formula  case  functional  remark  energy of the heaped or upright form less the flat-lying form [eV]
Ti_5 on clean α-Al$_2$O$_3$(0001)  adsorption only, no surface reaction  DFT (PBEsol)  the same calculation in r2SCAN+rVV10 missed its lab check; a much lower form may have been missed  0.65
adsorbed Au cluster of size n = 3 on an isolated MoS$_2$ monolayer with a 1/16 fraction of S vacancies in its top S plane  adsorption only, no surface reaction  rev-vdW-DF2  the same calculation in r2SCAN+rVV10 missed its lab check; the flat form isn't level  -0.27
Au_5 on TiN(111) whose next N layer is fully replaced by NH  adsorption only, no surface reaction  r2SCAN+rVV10  this method missed its lab check; a larger cell may hold a lower, longer shape; an idealized termination  0.81